Task: estimate the r2SCAN+rVV10 result for a CuZnBeGaS₄(120) slab (space group P222₁).
Answer: ionization energy 5.49 eV

Task: estimate the r2SCAN+D4 result for a NbTeBr(100) slab (space group C2/m).
Answer: ionization energy 5.03 eV

Task: estimate the DFT (r2SCAN) result for the (11-20) surface of Al4SiCN4 (space group R3m).
Answer: ionization energy 5.14 eV

Task: estimate the DFT (r2SCAN) result for a (111̄)-oriented surface of SnNb₂O₇ (tin niobium oxide) (space group C2/c).
Answer: ionization energy 8.36 eV

Q: What does r2SCAN+rVV10 give for the (10-14) surface of CaMgTe2 (space group R-3m)?
A: The ionization energy is 4.98 eV.

Task: estimate the DFT (r2SCAN) result for the (0001) surface of WSiP3 (space group P-3m1).
Answer: ionization energy 5.23 eV

Q: What does r2SCAN+U give for a barium nickel tantalate(011̄2) slab (space group P3̄m1)?
A: The ionization energy is 5.70 eV.

Q: What does DFT (r2SCAN) give for the (120) surface of MgCdZn3O5 (space group Pna21)?
A: The ionization energy is 5.93 eV.

Q: What does DFT (r2SCAN) give for a hafnium carbodiimide(101) slab (space group P4₂/mnm)?
A: The ionization energy is 6.37 eV.

Q: What does DFT (r2SCAN) give for a (001)-oriented surface of SrAl₂C₂ (strontium aluminum carbide) (space group Pnma)?
A: The ionization energy is 2.49 eV.

Q: What does r2SCAN+U give for a trirutile nickel antimonate(110) slab?
A: The ionization energy is 7.25 eV.

Q: What does r2SCAN+rVV10 give for the (100) surface of Ba3SnS (space group Pnma)?
A: The ionization energy is 1.84 eV.

Task: estimate the r2SCAN+rVV10 result for a Cs₂TeF₄(100) slab (space group P4/mmm).
Answer: ionization energy 2.39 eV

Task: estimate the r2SCAN+U result for the (11-23) surface of Sc3MoO6 (space group R-3).
Answer: ionization energy 4.76 eV

Task: estimate the DFT (r2SCAN) result for the (110) surface of Mg2ZnN2 (space group I4/mmm).
Answer: ionization energy 4.46 eV

Task: estimate the r2SCAN+rVV10 result for a Sr₃Bi₃Ge₃(OH)₂Se₉F(001) slab (space group C2/m).
Answer: ionization energy 1.92 eV